Q: What does one-shot HSE06 on r2SCAN+rVV10 orbitals and geometries give for a vacuum-separated Hf₀.₅Zr₀.₅O₂ (110) slab containing 8 cation layers and constructed from the monoclinic structure (space group P21/c) (alternating Hf and Zr planes, 4 H₂O adsorbed per 38 Å² cell on each surface) (remark: the same calculation in r2SCAN+rVV10 missed its lab check)?
A: The surface energy (mean of both faces, relative to the crystal and free H2O at 0 K) is -0.46 J/m² and the energy change from the bare film (per H2O taken up, negative if favorable) is -1.135 eV.